Simulation summary

Task: estimate the DFT (r2SCAN) result for PuB4 (space group No. 127).
Answer: computed band gap in the presence of spin-orbit coupling 0.00 eV

Task: estimate the r²SCAN+rVV10 result for AcBrCl2 (space group Pm).
Answer: energy spacing of the two uppermost valence bands 0.00 eV

Q: What does DFT (r2SCAN) give for YRuIrSi2 (space group No. 119)?
A: The elastic stiffness C11 is 324 GPa, the elastic stiffness C12 is 131 GPa, the elastic stiffness C13 is 98.9 GPa, the elastic stiffness C33 is 283 GPa, the elastic stiffness C44 is 98.7 GPa and the elastic stiffness C66 is 144 GPa.

Task: estimate the DFT (r2SCAN) result for BaSr2CaZn (space group P4/mmm).
Answer: G 10.1 GPa, E-modulus 25.1 GPa, Poisson's ratio σ 0.24, ρ_calc 2.87 g/cm3, bulk modulus (K) 16.0 GPa and universal anisotropy 0.34